Simulation summary

1. bare, unpassivated (100) TiN, surface Ti atom (bonded to 5 N, and to S of the adsorbate; 0.1 Å below the adsorbate-free surface's top heavy atom) beside intact adsorbed PhSH, at a coverage of 0.86/nm²: r2SCAN ΔSCF on r2SCAN+rVV10 geometries (remark: its lab check passed, but had no case like this) core-level Ti 2p3/2 binding-energy shift (relative to the substrate's own line) 0.07 eV, initial-state part of the Ti 2p3/2 shift (relative to the substrate's own line) 0.13 eV, final-state (screening) part of the Ti 2p3/2 shift (relative to the substrate's own line) -0.06 eV
2. clean C54-TiSi<sub>2</sub>(001) slab, surface Ti atom (bonded to H and 8 Si, and to Si of the adsorbate; 0.1 Å below the adsorbate-free surface's top heavy atom; one of 2 alike) beside reacted Si2H6 (split into 2 × SiH3 (on Si and Ti)), at a coverage of 0.64/nm²: RPBE ΔSCF on r2SCAN+rVV10 geometries (remark: its lab check passed, but had no case like this; the thin slab distorts; the surface is metastable, as it has a lower form; other products may be lower) core-level Ti 2p3/2 binding-energy shift (relative to the substrate's own line) 0.27 eV